Compound; Case; Theory; Remark; Anisotropic ¹⁹³Ir hyperfine constant b (A∥ = a + 2b) [MHz]
baddeleyite-type HfO2; Ir_Hf defect, charge +2, spin 3/2, about C1 symmetry, nucleus: Ir with 6 O at 1.86 to 2.01 Å, part of the defect and with the most spin; DD-PBE0 on HSE06 geometries; "transition-metal guests' couplings missed their lab check; the ground state is unsure; the orbital term is left out, and may be large; the isotropic part lacks core polarization"; 1.53
rutile GeO2; Ir_Ge defect, charge 0, spin 1/2, about D2h symmetry, nucleus: Ir with 6 O at 1.94 to 1.97 Å, part of the defect and with the most spin; HSE06 hybrid DFT; "transition-metal guests' couplings missed their lab check; the orbital term is left out, and may be large; the isotropic part lacks core polarization; in a test radical the isotropic part was over 25% off the all-electron value"; -22.4